{"compound": "tetragonal Ba1 Cl1 Mg1 P1", "space_group": "P4/nmm", "method": "MACE-MPA-0 (machine-learned potential)", "atomic volume [Å³/atom]": 26.8}
{"compound": "monoclinic O2 Zr1", "space_group": "C2/m", "system": "in the TiO2 lattice", "method": "PBEsol", "remark": "doubtful: a control may not isolate what it is meant to, or may not be quite as described", "mh* (harmonic average over directions) [m0]": 3.478}